monoclinic ordered Sc0.125Al0.875N (space group Cm), B_Sc center, atomically ordered alloy; r²SCAN; number of unpaired electrons (q = +1): 1; number of unpaired electrons (q = 0): 0.0
rhombohedral lanthanum aluminate, B_La center; r²SCAN; number of unpaired electrons (q = -2): 0.0
bixbyite lanthanum oxide, Pt_La center, Wyckoff 24d, CN = 6 (O), d_avg = 2.45 Å; r²SCAN (remark: the spin is unsure); number of unpaired electrons (q = +4): 3; number of unpaired electrons (q = +3): 2; number of unpaired electrons (q = +2): 1; number of unpaired electrons (q = +1): 0.0; number of unpaired electrons (q = 0): 1; number of unpaired electrons (q = -1): 0.0
tetragonal barium titanate, Pt_Ti center; r²SCAN (remark: the perfect host is probably unstable at 0 K; the spin is unsure); number of unpaired electrons (q = +3): 3; number of unpaired electrons (q = +2): 2; number of unpaired electrons (q = +1): 1; number of unpaired electrons (q = 0): 0.0; number of unpaired electrons (q = -1): 1; number of unpaired electrons (q = -2): 0.0
gallium phosphide (GaP), Au_i center; r²SCAN (remark: the spin is unsure; a lower state may be missing); number of unpaired electrons (q = +1): 0.0; number of unpaired electrons (q = 0): 1; number of unpaired electrons (q = -1): 0.0; Au local moment for q = 0 (PAW sphere): 0.01 Bohr magnetons
B3 aluminum phosphide, Pd_i center; r²SCAN (remark: the spin is unsure; a lower state may be missing); number of unpaired electrons (q = +1): 1; number of unpaired electrons (q = 0): 0.0
tetragonal zinc orthostannate (Zn2SnO4) (space group P4_122), Au_i center; r²SCAN (remark: the spin is unsure; a lower state may be missing; the guest may have taken a host atom's site); number of unpaired electrons (q = +5): 0.0; number of unpaired electrons (q = +4): 1; Au local moment for q = +4 (PAW sphere): 0.35 Bohr magnetons
α-quartz germanium dioxide, Sc_Ge center; r²SCAN (remark: the spin is unsure); number of unpaired electrons (q = +3): 2; number of unpaired electrons (q = 0): 1; number of unpaired electrons (q = -1): 0.0; Sc local moment for q = +3 (PAW sphere): 0.02 Bohr magnetons